DFT results

- BiPa₂O₂ [I4/mmm, #139]: DFT (r2SCAN) mean atomic volume 20.0 A^3/atom
- marcasite-type OsP₂ [Pnnm, #58], temperature: 300: Boltzmann equation in PET-MAD, on a structure that the potential relaxed and DFT didn't average phonon thermal conductivity at 300 K from Boltzmann transport with an ML potential 36.47 W/(m K), κph at 300 K along the most thermally conductive direction, from the BTE using a machine learning potential (MLP) 37.61 W/(m K), LTC in the most thermally resistive direction at 300 K from the phonon Boltzmann equation with MLIP force constants 35.49 W/(m K), κL anisotropy (max/min) at 300 K from the phonon BTE with an ML potential 1.06, mean phonon thermal conductivity κph at 300 K for isotopically pure material (Boltzmann transport, machine-learned force field) 37.16 W/(m K), phonon ⟨Γ/ω⟩ at 300 K (MLIP, BTE) 0.6 %